Computed values

| Crystal | Space group | Functional | Volume [Å³/atom] |
|---|---|---|---|
| Cs3KAu2AsP | Pm, #6 | optB88-vdW | 35.0 |